Crystal	Space group	Method	Remark	Magnetic moment per atom [μB per atom]
nickel oxide (Ni8O9)	P-1	r2SCAN+U	the magnetic order is undecided	0.35
MoO(PO4)	P4/n	DFT (r2SCAN)	-	0.00
CaHgPb intermetallic	P63/mmc	DFT (r2SCAN)	-	0.00
TlBa2SbO6	Fm-3m	DFT (r2SCAN)	-	0.00
magnesium niobium boride (Mg3NbB6)	R3m	DFT (r2SCAN)	-	0.00
K2V3O8 fresnoite	-	r2SCAN+U	the magnetic order is undecided	0.08
Rb4RuO5	C2	hybrid DFT (HSE06)	-	0.00
copper magnesium aluminum chloride (CuMgAlCl6)	P1	r2SCAN+rVV10	-	0.00
LiNiPd2	P2/m	DFT (r2SCAN)	-	0.00
potassium copper manganese fluoride (K2CuMnF6)	Cmc21	r2SCAN+U	-	0.40
NaGd3N2F4	C2/m	DFT-PBE	-	0.00
LaRhIn4 intermetallic	Pmma	DFT (r2SCAN)	-	0.00